Formula  Space group  System  Method  Remark  Result
amorphous HfO2 with 2 Cl substituted for each O at 5.0 per nm², from the bare surface  -  recoil ejection of HfCl4 from the surface, kick along the outward normal to the group HfCl4 as a whole with ligands that it shared with its neighbours, which has 1 Hf-O, 1 Hf-Cl and 1 Cl-Hf bonds to the surface and whose Hf lies 1.94 Å below the highest atom, 1.19 nm² cell at 0 K  PBEsol on r2SCAN geometries  not checked against measurements; a learned potential made the glass  frozen-atom removal energy (to take neutral HfCl4 far away with every atom frozen) 3.71 eV
polar orthorhombic (Pca21) ZrO2 with uncompensated vacancies on 3.12% of the O sites  -  (001) film at +2% biaxial strain, Zr32O62 cell, lowest unconstrained path found for polarization reversal in 32 formula units  HSE06 on r2SCAN+rVV10 geometries  not checked against measurements; the path passes a structure below both polar states; a path that begins at a vacancy wasn't tried  switching barrier 8.0 meV per formula unit
baddeleyite (zirconia)  -  substitutional N on the O site (N(O)), on the O site with 3 Zr neighbours at a mean 2.09 Å, net spin 0 μB at charge +5 and 1 μB at charge +4  r2SCAN meta-GGA  it has rearranged away from the named sites; a lower electronic state was found; from an extrapolated curve; such barriers missed their lab check, and real ones can be far lower  classical capture barrier from the configuration-coordinate curves (electron capture at charge +5) 2.04 eV
gaseous MnO(OH)2  -  name: dihydroxooxomanganese  G0W0@ωB97X-D3(BJ)//ωB97X-D3(BJ)  not checked against measurements  binding energy of occupied level 19 (counted from the highest, with levels of like energy grouped) 17.5 eV; binding energy of occupied level 20 (counted from the highest, with levels of like energy grouped) 28.8 eV; binding energy of occupied level 21 (counted from the highest, with levels of like energy grouped) 30.8 eV
GdScO3 (perovskite)  -  (110) film at 0% biaxial strain, space group P-1, pseudocubic axes a ≤ b  GGA-PBEsol  not checked against measurements  lattice constant a 3.937 Å; lattice constant b 3.942 Å; lattice constant c 3.939 Å; volume per formula unit 61.09 Å³; mean bond angle at the anions that join octahedra 141.2 degrees; largest deviation of a cell angle from 90° 1.5 degrees
gaseous Rh(C2H5)Cl3I  -  -  r2SCAN-D4//ωB97X-D3(BJ)  a species has a lower, rearranged form  energy of the singlet relative to the triplet 15.4 kJ/mol
amorphous In-Ga-Zn oxide (In:Ga:Zn = 1:1:2)  -  Zn atom (bonded to 4 O; 3.76 Å from the defect) at an O vacancy (charge +2; the missing O was bonded to 1 Ga and 3 Zn; nearest metals Zn at 2.1 Å, Zn at 2.3 Å, Ga at 2.9 Å, Zn at 2.9 Å and Zn at 3.4 Å)  LAK on r2SCAN geometries  such values missed their lab check; a learned potential made the glass  quadrupole coupling C_Q of ⁶⁷Zn -19.0 MHz
diffusion of the N self-interstitial along the Σ11 (113)[1-10] symmetric tilt grain boundary in rock-salt TiN  -  -  RPBE  not checked against measurements  migration barrier (along [1-10]) 0.99 eV; migration barrier (along [33-2]) 2.38 eV; migration barrier in the easiest direction minus the bulk's 0.32 eV; migration barrier in the easiest direction minus the bulk's, plus the segregation energy -4.35 eV
substitutional As at the Si dangling-bond site (three N neighbours) near the interface between Si3N4 and the polar faces of Al0.25Ga0.75N  -  1.0 Å into the amorphous Si3N4 from interface 2, the N face, (000-1), of Al0.25Ga0.75N against Si3N4  HSE06 hybrid DFT  one site in one model  net spin moment (charge state +1) 1 μB; length of the As atom's shortest bond, to N (charge state +1) 1.823 Å; intrinsic atomic orbital (IAO) charge of the As atom (charge state +1) 1.02 e; largest Hirshfeld spin of one atom, on N (charge state +1) 0.67 μB
parallel MoS2 bilayer whose stacking order changes from AbA BcB to AbA CaC as one layer slides over the other  -  under a vertical pressure of 2 GPa, sites lettered from the bottom, anions in capitals  optB86b-vdW  not checked against measurements  peak interlayer shear stress 872 MPa
luzonite Ga0.75Al0.25As  P-43m  substitutional Be on the Ga site (Be(Ga)), an ordered alloy, with the pure elements as reservoirs  rev-vdW-DF2 with HSE06 band edges  not checked against measurements  formation energy with Fermi level in mid gap 0.07 eV; most stable charge with Fermi level in mid gap -1 e
HfO2/nitrided SiO2 on Si(001)  -  O atom (bonded to 2 Si at 1.64 to 1.65 Å with an angle of 142°; 2.0 Å from the defect's centre; at the Si/SiO2 interface at the channel's upper face) at a Si dangling bond (backed by two Si and one O) with added F (charge 0; 0.2 Å into the amorphous SiO2 from the Si/SiO2 interface at the channel's upper face) in a stack  r2SCAN ΔSCF on HSE06 geometries  atoms' shifts narrowly missed their lab check; one small model of the interface  core-level O 1s binding-energy shift (relative to the mean line inside the amorphous SiO2 on the channel's upper face without the defect) -0.66 eV
a-InGaZnO (In:Ga:Zn = 1:4:1)  -  In atom (bonded to 5 O; 3.78 Å from the defect) at an O vacancy holding one H (charge -1; as H on metal; the missing O was bonded to 2 Ga and 1 Zn; nearest metals Zn at 1.6 Å, Ga at 1.7 Å, Ga at 1.9 Å, Ga at 3.2 Å and Ga at 3.2 Å)  LAK on r2SCAN geometries  such values missed their lab check, which had only other elements; a learned potential made the glass; metals trap two of the electrons, and in HSE06 such forms are almost never as stable as charge +1  quadrupole coupling C_Q of ¹¹⁵In -289 MHz
an extra Rh atom in amorphous La2Si2O7  -  charge 0, mean over cells  r2SCAN meta-GGA  not checked against measurements; a learned potential made the glass  barrier to migrate 10 Å from its lowest site 1.69 eV
Nb  Im-3m  free-standing 0.7 nm thick (110) film, 3 atomic layers, with 6.4 O atoms/nm² adsorbed in an ordered layer on the top face, 300 K, current along [001]  r2SCAN meta-GGA  not checked against measurements  ballistic conductance per width 11.5 G₀/nm; ballistic conductance per cross-sectional area 1.27 ×10¹⁵ S/m²; ratio to the bulk's ballistic conductance per area 0.664; ratio to the bulk's conductivity (at the same constant relaxation time) 0.471; ratio to the clean film's ballistic conductance (along the same crystal direction) 0.747
silyl-transfer reaction SnCl2 + SiH2Cl2 → Sn(SiHCl2)Cl + HCl in the gas phase  -  -  PW6B95-D3(BJ)//ωB97X-D3(BJ)  not checked against measurements  activation enthalpy at 298 K (from separated reactants, singlet path) 128.1 kJ/mol
aqueous cleavage of the Si-O bond of Si(OH)3-OGe(OH)3 (a cluster model of SiGe's oxide) by two HF  -  3 further explicit waters, etchant at 1 mol/L, its parts already together, associative path  ωB97M-V/SMD//B3LYP-D4  this method missed its lab check; a lower path may exist  Gibbs energy barrier at 25 °C (largest rise from the reactants or any minimum reached first) 51.0 kJ/mol; log10 of the Eyring rate per bond in s⁻¹ (25 °C, 1 mol/L of preassociated etchant) 3.9
P_Si–H complex near the Si(001)/Si4O5N2 interface  -  3.5 Å into the Si from interface 1  HSE06 hybrid DFT  one site in one model; its depth differs with its charge; not checked against measurements  binding energy (positive if bound) relative to interstitial H 5.5 Å into the Si (Fermi level at the VBM of Si) 0.12 eV; binding energy (positive if bound) relative to interstitial H 5.5 Å into the Si (Fermi level at mid-gap of Si) 0.57 eV; binding energy (positive if bound) relative to interstitial H 5.5 Å into the Si (Fermi level at the CBM of Si) 1.11 eV
O/Ir(111) at θ = 1/4 ML, fcc hollow sites, (2×2)  -  band of the bend of CH bonded to two C, Ir and Pt (mixed with the C-C stretch of CH bonded to two C and Pt; C-C stretch of CH2 bonded to C and Ir; the highest in wavenumber of 4 such; one mode per cell) at the reacting site after the step Pt(MeCp)Me3 → C9H15Pt* + H* (Pt(MeCp)Me3 dissociates at a C-H bond of the ring's methyl), 1.0 nm² cell  rev-vdW-DF2  such values missed their lab check in r2SCAN+rVV10; the product may have lower forms  harmonic wavenumber 1163 cm-1
the gas-phase ligand exchange TiH3I + SiH4 → TiH4 + SiH3I  -  -  CCSD(T)//ωB97X-D3(BJ)  not checked against measurements  reaction enthalpy at 298 K 134.9 kJ/mol
trigonal Ni2Al3  P-3m1  -  PBEsol on rescaled r2SCAN geometries  not checked against measurements  bulk ballistic conductance per area at 300 K (along [1-100]) 0.605 ×10¹⁵ S/m²
amorphous ternary oxide containing indium and zinc in a mole ratio of 1 to 1  -  O atom (of a hydroxyl; neighbours In at 2.12 Å (which has 6 O), In at 2.18 Å (6 O); H at 1.007 Å; 1.01 Å from the defect) at interstitial H (charge -1; as a hydroxyl; nearest metals In at 2.5 Å, In at 2.7 Å, In at 2.8 Å, In at 2.8 Å and In at 3.1 Å)  r2SCAN ΔSCF  a learned potential made the glass; it may ionize in a larger cell; metals trap two of the electrons, and in HSE06 such forms are almost never as stable as charge +1; without the cell's charged background, about 0.2 eV higher per unit of positive charge  core-level O 1s binding-energy shift (relative to its element's mean in the defect-free film) 1.02 eV
atomic N adsorbed on bare Si(111), with adatoms and rest atoms (2×2)  -  coverage 0.65 per nm²  r2SCAN+rVV10  -  shortest bond from adsorbate N to surface Si 1.66 Å
cubic molybdenum  Im-3m  Cu-O pair (Cu on Mo's site and interstitial O), 108-site supercell  RPBE on rescaled r2SCAN geometries  not checked against measurements; the interaction reaches far, so further shells and periodic images may matter  binding energy (of the most stable configuration found, positive if they attract) 0.873 eV